First-principles data

Within r²SCAN, TiNbWAl in P4mm (P = 7.5 GPa) is found to have an a of 3.237 Å, a cell length c of 6.032 Å, a calculated density of 9.239 g/cm³, a ⟨d<sub>NN</sub>⟩ of 2.722 Å, a minimum first-shell distance around Al of 2.746 Å and a distance from Al to its farthest first-shell neighbor of 3.237 Å.